First-principles data

La5Ag4Cd (P4/mmm) by PET-OMAD-S (machine-learned potential) -> lowest optical phonon at the zone centre (negative if imaginary) 26.92 cm⁻¹
La3Mg2Sn (Cmmm) by SCAN -> calculated band gap 0.0 eV
Ag6Au (R-3m), at 10 GPa by OFR2 -> density of states within about 0.2 eV of the Fermi level 0.261 states/eV per atom
Lu2Mo2C3 (C2/m), -1.5% biaxial strain in the (001) plane by OFR2 -> density of states within about 0.2 eV of the Fermi level 0.304 states/eV per atom